## PtNi₃Si₂ [P4mm], Al substitutional on Si (Al_{Si}) (next to 5 Ni and 4 Pt), 1 in 8
PET-OMAD-S (machine-learned potential) results
substitution energy: 0.18 eV